In2Te5 (C2/m, #12), +0.75% strain applied along the [010] axis by r2SCAN+D3(BJ) → lowest zone-center optical phonon frequency (negative if imaginary) 28.84 cm-1